- cobalt impurity at the CSL Σ9 (114)[1-10] symmetric tilt boundary in fcc rhodium, one Rh atom replaced by solute per 1.23 nm² of GB, 1.7 Å from the boundary plane: r2SCAN meta-GGA (remark: this method missed its lab check) segregation energy relative to a substitutional site in bulk Rh (negative = favorable segregation) -0.19 eV